Simulation summary

Formula; Case; Theory; Remark; Result
CH3N(CH2)CH2 adsorbed on θ-CuAl2(101) (Al/Cu-terminated); -; RPBE//rev-vdW-DF2; the same calculation in rev-vdW-DF2 missed its lab check; formation energy (against CH4(g), NH3(g) and H2(g)) 4.32 eV
N vacancy in the near-interface region of Si3N4 on polar-face Al0.25Ga0.75N; 5.0 Å into the amorphous Si3N4 from interface 1, the metal face, (0001), of Al0.25Ga0.75N against Si3N4, at a site bonded to 3 Si, Fermi level at the VBM of Al0.25Ga0.75N, against N2 molecules; HSE; "one site in one model; includes a wider rearrangement of the stack; the carrier is trapped on other atoms nearby; not checked against measurements"; formation energy (charge +2) -3.98 eV
incoming H atom adsorbed on Rh(211) with 3.7 Si per nm² already on the surface; 1.07 nm² cell; optB88-vdW//rev-vdW-DF2; the same calculation in rev-vdW-DF2 missed its lab check on clean surfaces; "formation energy (against H2(g)) -0.53 eV; change in adsorption energy from the clean surface (positive if weaker) -0.01 eV"
NH on Ru(10-15) in the presence of 8.9 nm⁻² of preadsorbed NH; 1.35 nm² cell; RPBE//rev-vdW-DF2; "the same calculation in rev-vdW-DF2 missed its lab check on clean surfaces; the layer rearranges into a higher form than its reference, and a lower one may exist"; "formation energy (against NH3(g) and H2(g)) 1.35 eV; change in adsorption energy from the clean surface (positive if weaker) 1.56 eV"